Calculated properties

crystal & system & functional & remark & I$_{IR}$ per cell (E ⊥ surface) [km/mol] \\
\hline
clean α-Al$_{2}$O$_{3}$(0001) surface & band of the Al-N stretch of N bonded to Al and two C (mixed with the motion of the slab's own bonds; one mode per cell) at the reacting site after the step SiMe3(NMe2) → SiMe3* + NMe2*, cell area 1.4 nm² & DFT (PBEsol) & not checked against measurements; the product may have lower forms & 9.3 \\
otherwise H-terminated Si(001)-2×1 & band of the bend of H bonded to two Si (mixed with the bend of SiH bonded to two Si; the higher in wavenumber of 2 such; one mode per cell) at the reacting site after the step Cl* + H* → HCl(g) (with both atoms from the first of two neighbouring top atoms that aren't dimerised (SiH-Cl and SiH-H); each site atom also has an outer H), cell area 2.4 nm² & r2SCAN+rVV10 & not checked against measurements; this method's intensities are noisy on Si and Ge, and weak ones by twofold or more; the product may have lower forms & 1.3 \\
OH-terminated α-cristobalite SiO$_{2}$(101) with 4.9 single Si-OH groups per nm² & band of the O-H stretch of OH bonded to Hf and Si (one mode per cell) at the reacting site before the step Hf-O-H* + SiH3(NiPr2) → Hf-O-SiH3* + HNiPr2 (earlier: HfCl4 binds at O-H and loses Cl as HCl, then H2O replaces the grafted group's Cl with OH, releasing HCl (three times)), cell area 1.6 nm² & DFT (PBEsol) & not checked against measurements & 23 \\
amorphous Si3N4 with 4.3 F and 4.3 NH per nm² & band of the bend of NH bonded to two Si (the lower in wavenumber of 2 such; one mode per cell), cell area 1.2 nm² & DFT (PBEsol) & not checked against measurements; one small patch, and a learned potential made the glass & 0.6 \\
Ge(100)-(2×1), with one OH and one H on each dimer, and every OH on the same side of the row & band of the rock of CH3 bonded to Si (mixed with the antisymmetric Si-C stretch of CH3 bonded to Si; the 3rd highest in wavenumber of 3 such; 3 modes per cell) at the reacting site after the step O-H* + SiMe3(NMe2) → O-SiMe3* + HNMe2, 1.3 nm² cell & DFT (PBEsol) & not checked against measurements; the product may have lower forms & 2.7 \\